First-principles data

| formula | case | method | remark | binding energy (positive if bound) relative to 4 separate atoms of interstitial H 9.5 Å into the Si0.75Ge0.25 (Fermi level at the CBM of Si0.75Ge0.25) [eV] |
|---|---|---|---|---|
| Si vacancy with 4 extra H atoms near the SiO₂/strained-Si₀.₇₅Ge₀.₂₅(110) interface, strained to Si | z = 2.9 Å into Si₀.₇₅Ge₀.₂₅, with z = 0 at interface 1 | r²SCAN | one site in one model; not checked against measurements | 6.52 |